Formula	Space group	System	Theory	Remark	Result
SrZn2O3	Immm	interstitial H	r2SCAN, against HSE06's band edges	-	defect's donor level, below the conduction-band bottom 0.18 eV; defect's deepest level, from the nearer band edge 0.18 eV; defect's acceptor level, above the valence-band top 2.81 eV; formation energy of interstitial H⁺ at the valence-band top, from H2 gas -1.16 eV
Bi1 In3 S4	Cc, monoclinic	As interstitial	a hydrogen-like model (on r2SCAN+rVV10's band mass)	a hydrogen-like estimate	defect's donor level, below the conduction-band bottom 0.01 eV; defect's deepest level, from the nearer band edge 0.01 eV
alpha-Ga4GeO8	C2/m, monoclinic	Mo substitutional on Ge	r2SCAN, against HSE06's band edges	-	defect's donor level, below the conduction-band bottom 1.06 eV; defect's deepest level, from the nearer band edge 1.52 eV
MgF2	Pbcn	interstitial S	r2SCAN, against HSE06's band edges	-	defect's donor level, below the conduction-band bottom 5.45 eV; defect's acceptor level, above the valence-band top 6.21 eV; defect's deepest level, from the nearer band edge 4.21 eV
corundum-type Mg4Ta2O9	-	Ag interstitial	r2SCAN, against HSE06's band edges	-	defect's donor level, below the conduction-band bottom 1.00 eV; defect's deepest level, from the nearer band edge 1.74 eV
As1 In1 Si1	Imm2, orthorhombic	Cu interstitial	a hydrogen-like model (on r2SCAN+rVV10's band mass)	a hydrogen-like estimate	defect's donor level, below the conduction-band bottom 0.02 eV; defect's deepest level, from the nearer band edge 0.02 eV
Ag1 Cu1 Hg1 Se4 Si1	I-4, tetragonal	Ni interstitial	r2SCAN, against HSE06's band edges	-	defect's donor level, below the conduction-band bottom 0.16 eV; defect's deepest level, from the nearer band edge 0.16 eV
Ge4 S3 Se1	P-1, triclinic	Bi substitutional on Se	r2SCAN+rVV10, against HSE06's band edges	-	defect's donor level, below the conduction-band bottom 1.53 eV; defect's acceptor level, above the valence-band top 0.57 eV; defect's deepest level, from the nearer band edge 0.57 eV; peak of the defect's emission 0.83 eV; defect's classical barrier to capture 0.75 eV
Bi14MoO24	P1	interstitial H	r2SCAN, against HSE06's band edges	-	defect's donor level, below the conduction-band bottom 0.97 eV; defect's acceptor level, above the valence-band top 2.83 eV; defect's deepest level, from the nearer band edge 0.97 eV; formation energy of interstitial H⁺ at the valence-band top, from H2 gas -1.82 eV
Mg1 O3 Zr1	R3c, rhombohedral	S interstitial	r2SCAN, against HSE06's band edges	-	defect's donor level, below the conduction-band bottom 3.11 eV; defect's acceptor level, above the valence-band top 3.60 eV; defect's deepest level, from the nearer band edge 3.11 eV
Al7 Ga1 O12	R-3, rhombohedral	Cu substitutional on Ga	r2SCAN, against HSE06's band edges	-	defect's donor level, below the conduction-band bottom 6.38 eV; defect's acceptor level, above the valence-band top 3.15 eV; defect's deepest level, from the nearer band edge 3.15 eV
O9 Ti3 Y2	Pnma, orthorhombic	Sc substitutional on Ti	r2SCAN, against HSE06's band edges	-	defect's donor level, below the conduction-band bottom 3.09 eV; defect's acceptor level, above the valence-band top 0.79 eV; defect's deepest level, from the nearer band edge 0.79 eV
Ga5 In3 O12	Ia-3d, cubic	Cu interstitial	a hydrogen-like model (on r2SCAN's band mass)	a hydrogen-like estimate	defect's donor level, below the conduction-band bottom 0.01 eV
Bi1 Sb3 Te6	R-3m, rhombohedral	I interstitial	r2SCAN+rVV10, against HSE06's band edges	-	defect's donor level, below the conduction-band bottom 0.30 eV; defect's acceptor level, above the valence-band top 0.22 eV; defect's deepest level, from the nearer band edge 0.22 eV
Ag2 Al2 S1 Se3	C2, monoclinic	As substitutional on S	r2SCAN, against HSE06's band edges	-	defect's donor level, below the conduction-band bottom 2.10 eV; defect's acceptor level, above the valence-band top 1.34 eV; defect's deepest level, from the nearer band edge 1.16 eV
Bi14 O24 S1	Cm, monoclinic	Be substitutional on Bi	r2SCAN, against HSE06's band edges	-	defect's donor level, below the conduction-band bottom 2.80 eV; defect's acceptor level, above the valence-band top 1.13 eV; defect's deepest level, from the nearer band edge 1.13 eV
AlS	R3m	interstitial Fe	r2SCAN+rVV10, against HSE06's band edges	-	defect's donor level, below the conduction-band bottom 1.34 eV; defect's acceptor level, above the valence-band top 1.83 eV; defect's deepest level, from the nearer band edge 0.87 eV
zinc blende InSb	F-43m, cubic	H interstitial	a hydrogen-like model (on r2SCAN's band mass)	a hydrogen-like estimate	defect's donor level, below the conduction-band bottom 0.00 eV; defect's deepest level, from the nearer band edge 0.00 eV
BeZnGe2As4	I-42m	interstitial Al	a hydrogen-like model (on r2SCAN's band mass)	a hydrogen-like estimate	defect's donor level, below the conduction-band bottom 0.01 eV
GeNb2O6	C2/c	Li on Ge's site	r2SCAN, against HSE06's band edges	-	defect's donor level, below the conduction-band bottom 1.96 eV; defect's acceptor level, above the valence-band top 0.77 eV; defect's deepest level, from the nearer band edge 0.77 eV
O3 Si1 Zn1	Ibam, orthorhombic	F interstitial	r2SCAN, against HSE06's band edges	relaxed again into space group Pbca, with a volume 21% smaller than its try's	defect's donor level, below the conduction-band bottom 4.06 eV; defect's deepest level, from the nearer band edge 1.47 eV; defect's acceptor level, above the valence-band top 1.47 eV
Ba2 Bi1 Er1 O6	C2/m, monoclinic	K substitutional on Ba	r2SCAN, against HSE06's band edges	4f levels left out	defect's donor level, below the conduction-band bottom 2.98 eV; defect's deepest level, from the nearer band edge 0.69 eV; defect's acceptor level, above the valence-band top 0.69 eV
Bi1 La1 O3	R3c, rhombohedral	Mg interstitial	r2SCAN, against HSE06's band edges	-	defect's donor level, below the conduction-band bottom 1.78 eV; defect's acceptor level, above the valence-band top 2.86 eV; defect's deepest level, from the nearer band edge 1.78 eV
Ag1 B1 S2	I-42d, tetragonal	Cr substitutional on B	r2SCAN, against HSE06's band edges	-	defect's donor level, below the conduction-band bottom 2.22 eV; defect's acceptor level, above the valence-band top 1.72 eV; defect's deepest level, from the nearer band edge 1.29 eV